First-principles data

Within BEEF-vdW, the neutral N interstitial in ordered W0.5Mo4.5Ge3 in C2, #5 (32-atom simulation cell, with respect to the elemental phases) (remark: doubtful: it includes the strain energy of another functional's geometry) is found to have an E_form of 1.9 eV.

A neutral Pt antisite on the S site in PtLa6Se3S2 in P-1, #2 (36-atom simulation cell, with respect to the elemental phases) was studied in PBEsol, where its E_form equals 2.8 eV.